First-principles data

At the HSE03 level, TiIr<sub>2</sub> in #12 shows a mean density of states in a window of roughly ±0.4 eV centred on E<sub>F</sub> of 0.421 states/eV per atom.
Measurements on undoped MgBi2O6 (P42/mnm) find an optical gap of 1.8 eV (diffuse reflectance). At the HSE06 level, the W<sub>Bi</sub> defect in MgBi<sub>2</sub>O<sub>6</sub> in #136 (substituted fraction x = 1/8) shows a calculated widest DOS gap near the Fermi level E<sub>F</sub> of 0.934 eV and a calculated E<sub>LUMO</sub> − E<sub>HOMO</sub> of 0.000 eV.
At the r2SCAN+D3(BJ) level, the Ir<sub>V</sub> defect (4-fold site) in β-vanadium(V) oxide (substituted fraction x = 1/8) shows a lattice parameter along the a axis of 6.269 Å, a lattice parameter b of 3.610 Å, a unit-cell parameter c of 7.048 Å, an average distance from the dopant site to its 4 nearest neighbors of 1.895 Å and a ΔV/V (per-atom volumes) of 1.573 %.
At the PBEsol level, the (110) surface of Ca3Ag2Zn in P4/mmm (7.7 Å film) shows a mean density of states in a window of roughly ±0.2 eV centred on E<sub>F</sub> of 0.752 states/eV per atom.
At the HSE06 level, the (110) facet of Ti<sub>8</sub>Ta in #139 (12.2 Å thick layer) shows a vacuum work function of 3.87 eV.
According to evGW0@r2SCAN, the P<sub>Sb</sub><sup>0</sup> defect (site 1 of 2) in In<sub>3</sub>Ga<sub>2</sub>P<sub>2</sub>Sb<sub>3</sub> in #5 (30-site supercell) has a calculated widest DOS gap near the Fermi level E<sub>F</sub> of 0.632 eV and a calculated E<sub>LUMO</sub> − E<sub>HOMO</sub> of 0.632 eV.
According to HSE06, the (100) surface of Pb5Se2Te3 in Immm (4.4 Å film) (remark: doubtful: the cells may differ in a second way, such as a distortion that only some of them made, so their differences needn't come from the stated change) has a calculated smallest direct gap of 1.615 eV.
At the HSE06 level, the (10-11) facet of Au<sub>7</sub>Ag<sub>6</sub> in #166 (4.6 Å thick layer) shows a calculated bandgap of 0.00 eV.
According to SevenNet-l3i5 (machine-learned potential), the V<sub>Cr</sub><sup>0</sup> defect in Hf<sub>2</sub>CrMn<sub>3</sub> in #166 (24-atom simulation cell, with respect to the elemental phases) has a defect formation energy of 1.63 eV.
At the PET-OMat-S (machine-learned potential) level, the (100) facet of Ni<sub>4</sub>Au<sub>3</sub> in #139 (6.9 Å thick layer) shows a surface energy per unit area of 1.47 J/m².
At the PET-OMAD-S (machine-learned potential) level, Sc<sub>3</sub>RuPt<sub>2</sub> in #123 shows a ΔH<sub>f</sub> of -1.03 eV per atom.
According to rVV10, the Mg<sub>i</sub><sup>0</sup> defect in MgCd<sub>2</sub>SnO<sub>4</sub> in #38 (32-site supercell) (remark: doubtful: a label or description may not fit the structure that was computed) has a calculated widest DOS gap near the Fermi level E<sub>F</sub> of 0.535 eV.